Li₃HF₂ (No. 71) | DFT-PBEsol | calculated band gap: 5.80 eV
Al₂GaAs₃ (No. 119), +2.4% biaxial strain in the (110) plane | DFT-r2SCAN | calculated band gap: 1.51 eV
HP-Bi₂O₃, -1.6% biaxial strain in the (10-10) plane | DFT-PBEsol | calculated band gap: 1.50 eV; vs measured: unstrained Bi2O3 (α, monoclinic, P21/c): band gap 2.8 eV
Rh₄Nb₄SbP₃ (No. 215) | DFT-HSE06 | calculated band gap: 0.00 eV